hybrid DFT (HSE06) run on ZnMgSe2 [P-4m2], iron atom occupying a zinc lattice site, an ordered alloy finished: distance between Fe and its nearest neighbor Se in the 0 charge state = 2.49 Å, Fe off-site displacement, q = 0 = 0.00 Å